Simulation summary

We ran MS-PBEl on Sc$_{4}$Sb$_{2}$Se$_{9}$ (Cm, monoclinic) (remark: doubtful) and found that its effective mass of electrons is 0.89 m_e.

We ran WC on CsCu2P (I41/amd) and found that its effective mass of electrons is 0.37 m_e.

When SiSSe (P2$_{1}$/c, monoclinic) (uniaxial [001] strain of -2%) is calculated with r2SCAN+D3(BJ) (remark: doubtful), the effective mass of electrons is 0.59 m_e.

When BAl$_{6}$P$_{2}$As$_{5}$ (Imm2, orthorhombic) (-0.5% (001) biaxial strain) is calculated with r2SCAN, the effective mass of electrons is 0.36 m_e.